{"formula": "BH2F/Ru(0001)", "xc": "rev-vdW-DF2", "remark": "a bond is so stretched that an adsorbate may be little more than its pieces", "minimum bond length from adsorbed-species boron to surface ruthenium [Å]": 2.16, "minimum bond length from adsorbed-species hydrogen to surface ruthenium [Å]": 1.67, "adsorbate B–F bond length [Å]": 1.34}